Calculated properties

[rev-vdW-DF2] RbTeSeO6 (Imma), on the lattice of CsTeSeO6: density of states within about 0.4 eV of the Fermi energy = 0.095 states/eV per atom
[r2SCAN] one-dimensional long-period superstructure PdCu3 (P4/mmm), +5.4% shear strain between [001] and [100]: density of states within about 0.4 eV of the Fermi energy = 0.276 states/eV per atom
[optB88-vdW] CGe (No. 6), uniaxially strained by +2% along [100]: density of states within about 0.4 eV of the Fermi energy = 0.232 states/eV per atom
[PBE] Mg2HgZnO4 (Imm2): density of states within about 0.4 eV of the Fermi energy = 0.061 states/eV per atom, energy relative to the P4mm ordering with 29% unlike pairs = -1.740 meV/atom